{"compound": "adsorbate-free W(110)", "system": "surface W atom (bonded to H and 10 W, and to C of the adsorbate; level with the adsorbate-free surface's top heavy atom; one of 3 alike) beside the adsorbed product of the step C5H5* → C5H4* + H* (earlier: Cp is adsorbed alone), at a coverage of 0.88/nm²", "method": "PBEsol ΔSCF on r²SCAN+rVV10 geometries", "remark": "its lab check passed, but had no case like this; the product may have lower forms", "core-level W 4f7/2 binding energy (from the Fermi level, calibrated to one measured line) [eV]": 31.18, "core-level W 4f7/2 binding-energy shift (relative to the substrate's own line) [eV]": -0.21}